RPBE//rev-vdW-DF2 gives bond scission in CH2NH2* yielding CHNH2* + H* on Si-terminated TiSi(210) (axes chosen so that b < c < a) (remark: not checked against measurements) a reaction energy with each species adsorbed separately of 0.01 eV.
r²SCAN+rVV10 gives the reaction Mo(NtBu)2(NMe2)2 → Mo(NtBu)(NMe2)2* + NtBu* (Mo(NtBu)2(NMe2)2 = bis(tert-butylimido)bis(dimethylamido)molybdenum) at a full inhibitor layer of aniline (bound by aniline → C6H6N* + ½ H2; 2.0 per nm²) on clean (110) facet of W (surface cell area 1.48 nm²) (remark: not checked against measurements) a ΔE, separated reactants → adsorbed products of -1.29 eV.
r²SCAN+rVV10 predicts that the reaction C5H9O2* + H2 → tBuCOOH + H* at a full inhibitor layer of pivalic acid (bound by tBuCOOH + NH2* → C5H9O2* + NH3; 3.4 per nm²) on amorphous Si3N4 with 4.3 NH2 and 4.3 NH per nm² (1.16 nm² cell) (remark: this method missed its lab check on layers' densities and losses; its edge-sharing tetrahedra may be unusually reactive; one patch of a glass that a learned potential made; the slab has a lower form) has a ΔE, separated reactants → adsorbed products of 0.20 eV, a reaction energy from the separated reactants to the separated products of 1.18 eV and a byproduct desorption energy, E_des of 0.98 eV.
rev-vdW-DF2//r²SCAN+rVV10 gives the reaction Ru(tmm)(CO)3 → Ru(tmm)(CO)2* + CO* (Ru(tmm)(CO)3 = tricarbonyl(trimethylenemethane)ruthenium) at a full inhibitor layer of 1,2,4-triazole (bound by triazole → C2H3N3*; 3.8 per nm²), less one molecule per cell, on bare Ru(0001) (1.57 nm² cell) (remark: not checked against measurements; the inhibitors move aside, over an unknown barrier) a ΔE, separated reactants → adsorbed products of -1.68 eV.
r²SCAN+rVV10//rev-vdW-DF2 gives the surface reaction cyclo[C(CH2CH3)(SiCl)CHCHCHCH](ads) → cyclo[C(CH2CH3)(Si)CHCHCHCH](ads) + Cl(ads) on IrSi(011) (Si termination, b < a < c setting) (remark: not checked against measurements) a reaction energy with each species adsorbed separately of 0.15 eV.
r²SCAN+rVV10//rev-vdW-DF2 predicts that the reaction SiH2F* → SiHF* + H* on Si-terminated CoSi2(111) (remark: not checked against measurements) has a reaction energy with each species adsorbed separately of -0.53 eV.
optB88-vdW//rev-vdW-DF2 predicts that *HCOOH → *CHOH + *O over Cu(111) (remark: not checked against measurements) has a reaction energy with each species adsorbed separately of 1.63 eV.
RPBE//rev-vdW-DF2 predicts that the reaction H2* + F* → HF* + H* on Mo(111) (remark: not checked against measurements) has a reaction energy with each species adsorbed separately of 0.65 eV.